orthorhombic Cd3Se2Te [No. 44] by Stillinger-Weber (force field) (remark: without LO-TO splitting) → top optical phonon 250 cm⁻¹
tetragonal HfCs2Br5I [No. 107], +2% [110] uniaxial strain by r2SCAN (remark: without LO-TO splitting) → top optical phonon 196 cm⁻¹
tetragonal BeSr3N2O [No. 123] by PBEsol (remark: without LO-TO splitting) → top optical phonon 1202 cm⁻¹
orthorhombic Mo3Nb [No. 71] by PBEsol (remark: without LO-TO splitting) → top optical phonon 269 cm⁻¹
trigonal K2TeO3 [No. 150] by r2SCAN+D3(BJ) (remark: without LO-TO splitting) → top optical phonon 775 cm⁻¹
Rb2Li2MgZnSe4 [C222] by r2SCAN (remark: without LO-TO splitting) → top optical phonon 424 cm⁻¹
rhombohedral WIn6O12 [No. 148], (0001)-plane biaxial strain: +3% by PBEsol (remark: without LO-TO splitting) → top optical phonon 796 cm⁻¹
tetragonal VBa2O4 [No. 139], (100)-plane biaxial strain: +3% by r2SCAN (remark: without LO-TO splitting) → top optical phonon 543 cm⁻¹
TaMnFeSn [F-43m] by r2SCAN (remark: without LO-TO splitting) → top optical phonon 292 cm⁻¹
SrZnO2 [Pnma], at 4 GPa by HSE06 (remark: without LO-TO splitting) → top optical phonon 669 cm⁻¹
rhombohedral GaAuS2 [No. 166] by PBEsol (remark: without LO-TO splitting) → top optical phonon 441 cm⁻¹
tetragonal NiRh2InC [No. 123] by HSE06 (remark: without LO-TO splitting) → top optical phonon 453 cm⁻¹
tetragonal Ru2YP2 [No. 139] by MACE-MPA-0 (machine-learned potential) (remark: without LO-TO splitting) → top optical phonon 351 cm⁻¹
tetragonal SnZn2Mg3 [No. 123] by HSE06 (remark: without LO-TO splitting) → top optical phonon 225 cm⁻¹
trigonal Mg2STe [No. 156], -1% [0001] uniaxial strain by HSE06 (remark: without LO-TO splitting) → top optical phonon 371 cm⁻¹
tetragonal In3Gd2La [No. 123] by PBEsol (remark: without LO-TO splitting) → top optical phonon 128 cm⁻¹
Ca3AsClBr2 [P4/mmm] by r2SCAN (remark: without LO-TO splitting) → top optical phonon 220 cm⁻¹
trigonal Ga3InPSb3 [No. 156], -1% [0001] uniaxial strain by PET-OMat-S (machine-learned potential) (remark: without LO-TO splitting) → top optical phonon 322 cm⁻¹
tetragonal Ni2LaB2C [No. 139] by PBEsol (remark: without LO-TO splitting) → top optical phonon 1270 cm⁻¹
rhombohedral AlCuF6 [No. 148] by r2SCAN (remark: without LO-TO splitting) → top optical phonon 636 cm⁻¹
orthorhombic ZrHfO4 [No. 65] by PET-OMAD-S (machine-learned potential) (remark: without LO-TO splitting) → top optical phonon 761 cm⁻¹
hexagonal LiZrSi [No. 187] by HISS (remark: without LO-TO splitting) → top optical phonon 575 cm⁻¹
tetragonal AuNbTi [No. 129], +0.8% [100] uniaxial strain by PBEsol (remark: without LO-TO splitting) → top optical phonon 247 cm⁻¹
B3N2As [I-4m2], at 2.5 GPa by PBEsol (remark: without LO-TO splitting) → top optical phonon 998 cm⁻¹
tetragonal VCu2S4 [No. 111], (001)-plane biaxial strain: +0.8% by optB88-vdW (remark: without LO-TO splitting) → top optical phonon 454 cm⁻¹
trigonal AlGa4LuP6 [No. 156] by PET-OMat-S (machine-learned potential) (remark: without LO-TO splitting) → top optical phonon 441 cm⁻¹
tetragonal HgAgSbO4 [No. 82] by r2SCAN (remark: without LO-TO splitting) → top optical phonon 688 cm⁻¹
monoclinic ZnCaP [No. 12], uniaxially strained by +3% along [010], zero transverse strain by r2SCAN (remark: without LO-TO splitting) → top optical phonon 282 cm⁻¹
trigonal AlB3P2As2 [No. 156], (0001)-plane biaxial strain: -2% by PET-OMat-S (machine-learned potential) (remark: without LO-TO splitting) → top optical phonon 733 cm⁻¹
triclinic AlTlZnSe3Te [No. 1], -1.5% (001) biaxial strain, out-of-plane dimension fixed by PBEsol (remark: without LO-TO splitting) → top optical phonon 356 cm⁻¹
rhombohedral In4ZnN4S [No. 160], (0001)-plane biaxial strain: +1% by PBEsol (remark: without LO-TO splitting) → top optical phonon 578 cm⁻¹
cubic Cr2Ta [No. 227], uniaxially strained by +2% along [111], zero transverse strain by r2SCAN (remark: without LO-TO splitting) → top optical phonon 401 cm⁻¹